First-principles data

TASK run on single oxygen vacancy flanked by 2 N that substitute for 2 O, near the interface of amorphous ZrO2 on amorphous Al2O3, 0.1 Å deep in a-Al2O3, measured from interface 1 (remark: one site in one model; a metastable level in HSE06; involves a charge at which two N have bonded as N2 or its anion; a nearby site is lower; a lower state of another sort isn't counted; the defect moves or rebonds away from this site; includes a wider rearrangement of the stack; the same calculation in HSE06 missed its lab check) finished: +2/+1 CTL referenced to the VBM of amorphous ZrO2 = 3.18 eV